DFT results

PBEsol ΔSCF on r²SCAN+rVV10 geometries run on hydroxylated wurtzite ZnO(0001), with 5.6 bridging OH per nm², surface Zn atom (bonded to 4 O; 1.4 Å below the adsorbate-free surface's top heavy atom) beside the adsorbed product of the step OH* + NH3 → NH2* + H2O, coverage 0.92 per nm² (remark: the slab has an unscreened polarization field; the slab's own field lowers the top's lines by roughly 0.2 eV against the substrate's; its calibration, in a metal, may not carry over; the product may have lower forms) finished: core-level Zn 2p3/2 binding energy (from the vacuum level of the adsorbate-free surface, calibrated to one measured line) = 1024.70 eV